Computed values

formula & space group & method & result \\
\hline
La2Pt8Cu2Al3Ga & Pm & PET-OMat-S (machine-learned potential) & shear modulus (Hill average) 38.81 GPa; Young's modulus (Hill average) 105.8 GPa; highest zone-centre vibration of the computed cell 308.6 cm⁻¹; energy of mixing from LaPt4CuAl2 and LaPt4CuGa2 in the R-3m structure -0.380 meV/atom; Poisson's ratio (Hill average) 0.364; longitudinal speed of sound in a polycrystal 3.821 km/s \\
As4SO3 & P1 & rVV10 & shear modulus (Hill average) 11.35 GPa; Young's modulus (Hill average) 29.74 GPa; highest zone-centre vibration of the computed cell 546.6 cm⁻¹; Poisson's ratio (Hill average) 0.310 \\
SrThCl6 & R-3 & PET-OMat-S+D3(BJ) (machine-learned potential) & shear modulus (Hill average) 7.13 GPa; Young's modulus (Hill average) 18.74 GPa; elastic constant C11 25.84 GPa; elastic constant C12 10.98 GPa; elastic constant C13 13.23 GPa; elastic constant C33 23.92 GPa \\
ZrTi2TaGe2 & P4mm & PET-MAD-S 1.6 (machine-learned potential) & shear modulus (Hill average) 37.44 GPa; Young's modulus (Hill average) 102.5 GPa; elastic constant C11 149.5 GPa; elastic constant C12 140.7 GPa; elastic constant C13 88.46 GPa; elastic constant C33 250.9 GPa \\
Ti2WCu4Al & P21/m & PET-OMat-S (machine-learned potential) & shear modulus (Hill average) 36.76 GPa; Young's modulus (Hill average) 101.2 GPa; Poisson's ratio (Hill average) 0.377; longitudinal speed of sound in a polycrystal 4.748 km/s; transverse speed of sound in a polycrystal 2.112 km/s; elastic Debye temperature 293.5 K \\
Sr4SiGe3F4 & Pm & PET-MAD-S 1.6+D3(BJ) (machine-learned potential) & shear modulus (Hill average) 36.87 GPa; Young's modulus (Hill average) 92.49 GPa; highest zone-centre vibration of the computed cell 334.4 cm⁻¹; energy of mixing from SrGeF and SrSiF in the R-3m structure 1.384 meV/atom; Poisson's ratio (Hill average) 0.255; longitudinal speed of sound in a polycrystal 4.943 km/s \\
La4PtSeTeS & Imma & PET-MAD-S 1.6 (machine-learned potential) & shear modulus (Hill average) 29.08 GPa; Young's modulus (Hill average) 75.69 GPa; highest zone-centre vibration of the computed cell 194.2 cm⁻¹; energy of mixing from La4PtSeS2 and La4PtSeTe2 in the Imma structure 69.94 meV/atom; Poisson's ratio (Hill average) 0.301; longitudinal speed of sound in a polycrystal 3.811 km/s \\
K4Mg4As2BiSb & I4mm & HSE06 & shear modulus (Hill average) 17.17 GPa; Young's modulus (Hill average) 42.03 GPa; energy of mixing from K2Mg2AsBi and K2Mg2AsSb in the P4mm structure 0.442 meV/atom; Poisson's ratio (Hill average) 0.224; longitudinal speed of sound in a polycrystal 3.765 km/s; transverse speed of sound in a polycrystal 2.247 km/s \\
GaAl3BAs5 & R3m & PET-OMAD-S+D3(BJ) (machine-learned potential) & shear modulus (Hill average) 39.52 GPa; Young's modulus (Hill average) 101.8 GPa; elastic constant C11 135.7 GPa; elastic constant C12 53.51 GPa; elastic constant C13 43.99 GPa; elastic constant C33 166.2 GPa \\
SrCa2LaIr & P4/mmm & PET-OMat-S (machine-learned potential) & shear modulus (Hill average) 18.69 GPa; Young's modulus (Hill average) 47.28 GPa; elastic constant C11 57.41 GPa; elastic constant C12 17.21 GPa; elastic constant C13 17.42 GPa; elastic constant C33 87.28 GPa \\
NbW4 & C2/m & PET-OMat-S (machine-learned potential) & shear modulus (Hill average) 112.4 GPa; Young's modulus (Hill average) 296.0 GPa; Poisson's ratio (Hill average) 0.317; longitudinal speed of sound in a polycrystal 5.016 km/s; transverse speed of sound in a polycrystal 2.598 km/s; elastic Debye temperature 340.0 K \\
La2Sc2Ge2N & I4/mmm & PET-OMat-S (machine-learned potential) & shear modulus (Hill average) 45.64 GPa; Young's modulus (Hill average) 113.3 GPa; elastic constant C11 152.5 GPa; elastic constant C12 55.07 GPa; elastic constant C13 33.89 GPa; elastic constant C33 117.7 GPa \\
Na2AgCl3 & Immm & PET-MAD-S 1.6 (machine-learned potential) & shear modulus (Hill average) 14.18 GPa; Young's modulus (Hill average) 37.53 GPa; Poisson's ratio (Hill average) 0.323; longitudinal speed of sound in a polycrystal 4.065 km/s; transverse speed of sound in a polycrystal 2.079 km/s; elastic Debye temperature 247.7 K \\
SrPb5Te6 & P-31m & N12 & shear modulus (Hill average) 18.51 GPa; Young's modulus (Hill average) 47.73 GPa; highest zone-centre vibration of the computed cell 119.8 cm⁻¹; energy of mixing from SrTe and PbTe in the P63/mmc structure 1.489 meV/atom; Poisson's ratio (Hill average) 0.289; longitudinal speed of sound in a polycrystal 2.893 km/s \\
YGaSe2 & R3m & r²SCAN & shear modulus (Hill average) 22.69 GPa; Young's modulus (Hill average) 57.02 GPa; Poisson's ratio (Hill average) 0.257; longitudinal speed of sound in a polycrystal 3.727 km/s; transverse speed of sound in a polycrystal 2.133 km/s; elastic Debye temperature 237.1 K \\
Cd4HgS3Te2 & Cm & Stillinger-Weber (force field) & shear modulus (Hill average) 27.62 GPa; Young's modulus (Hill average) 70.46 GPa; Poisson's ratio (Hill average) 0.276; longitudinal speed of sound in a polycrystal 3.884 km/s; transverse speed of sound in a polycrystal 2.162 km/s; elastic Debye temperature 235.6 K \\